Calculations on MoNi2Si3 (space group R3m) with MACE-MPA-0 (machine-learned potential) yield a lowest optical phonon at the zone centre (negative if imaginary) of 114.1 cm⁻¹.
With PBEsol, we obtain for a (010) film of V4Ni2P3 (~10 Å thick ({10-10} of the parent hexagonal lattice), outermost V replaced by W) a mean distance to the nearest neighbour of 2.294 Å, a height between the outermost atoms of 9.089 Å and a distance from a replaced site to the nearest atom of the rest of the film of 2.461 Å.
Calculations on a neutral Al-on-Ge antisite in YRhAl4Ge2 (space group R-3m) (32-atom cell, from the pure elements) with LDA (remark: doubtful: it includes the strain energy of another functional's geometry) yield a formation energy of 1.36 eV.
With PBEsol, we obtain for Hf substituting for Au in purple plague (AuAl2) (space group Fm-3m) (12.5% Hf) (remark: doubtful: the k-mesh, or the interpolation on it, may be too coarse) a density of states within about 0.4 eV of the Fermi level of 0.318 states/eV per atom.
Calculations on a (100) film of Na2Tl3Br5 (around 13 Å in thickness, indices relative to the ordered structure's axes) with HSE06 yield a theoretical smallest direct gap of 3.600 eV.
With PET-OMAD-S (machine-learned potential), we obtain for CdPb3SSeTe2 (space group Fmmm) a bulk modulus of 37 GPa.
With SevenNet-0 (machine-learned potential), we obtain for NaGaSi (space group P63/mmc) a formation energy of -0.04 eV/atom.
Calculations on Rh2O3(II)-type Fe2O3(100) (6.9 Å thick film) with HSE06 yield a largest spin moment on one atom of 4.158 μB.